{"formula": "CsK2Bi intermetallic", "sg": "Fm-3m, no. 225", "xc": "HSEsol", "calculated least direct gap [eV]": 1.01, "density [g/cm³]": 4.27, "energy above competing phases [meV/atom]": -7}
{"formula": "neodymium boride NdB4", "sg": "P4/mbm, no. 127", "xc": "GGA-PBE", "remark": "4f moments left out", "magnetic moment [μB per atom]": 0.0}
{"formula": "cadmium aluminum sulfide CdAl4S7", "sg": "C2, no. 5", "xc": "r2SCANh", "calculated band gap [eV]": 4.0}
{"formula": "nickel oxide Ni2O3", "sg": "Fddd, no. 70", "xc": "r2SCAN+U", "largest atomic moment [μB]": 1.63, "magnetisation [T]": 0.00, "lead of parallel spins over the best other order [meV per magnetic atom]": -11}
{"formula": "cesium lanthanum copper selenide CsLa2CuSe6", "sg": "C2/c, no. 15", "case": "compare: mixture", "xc": "DFT-LDA", "volume in LDA [Å³ per atom]": 27.64, "formation energy in LDA [eV per atom]": -1.304}
{"formula": "europium mercury oxide Eu2HgO4", "sg": "C2/m, no. 12", "xc": "r²SCAN", "formation energy [eV per atom]": -2.3}
{"formula": "cesium rubidium potassium bromide CsRb2K2Br5", "sg": "Immm, no. 71", "xc": "r2SCAN+rVV10", "calculated least direct gap [eV]": 4.88}
{"formula": "lithium yttrium silicide LiYSi", "sg": "P63/mmc, no. 194", "xc": "r²SCAN", "shear modulus [GPa]": 58, "Young's modulus [GPa]": 136}
{"formula": "CaYbZn2In2 intermetallic", "sg": "P-3m1, no. 164", "xc": "r²SCAN", "density [g/cm³]": 6.79, "energy above competing phases [meV/atom]": 15, "cohesive energy [eV/atom]": 2.45, "states at Fermi level [per eV per atom]": 0.48}
{"formula": "Bi2GeO5", "sg": "Cmc21, no. 36", "xc": "HSE", "magnetic moment [μB per atom]": 0.0}
{"formula": "SiH2Br2", "sg": "Aea2, no. 41", "xc": "r2SCAN+D4", "density [g/cm³]": 2.54, "energy above competing phases [meV/atom]": 4}
{"formula": "antifluorite Be2B", "sg": "Fm-3m", "lab value": "formation enthalpy -16.7 kcal/mol (298 K)", "xc": "r²SCAN", "formation energy [eV per atom]": 0.1}